- rhombohedral HfNbCN (R3m): DFT (PBE) (remark: doubtful: it includes the strain energy of another functional's geometry) energy of formation -1.1 eV/atom
- orthorhombic Mg2Cd2STe3 (Pmm2): DFT (PBEsol) energy of formation -0.7 eV/atom
- cubic MgSnAl4O8 (F-43m): PBEsol+D3(BJ) (remark: doubtful: it includes the strain energy of another functional's geometry) energy of formation -2.7 eV/atom
- Sr2SnTiO6 (P4/mmm): DFT-LDA energy of formation -3.1 eV/atom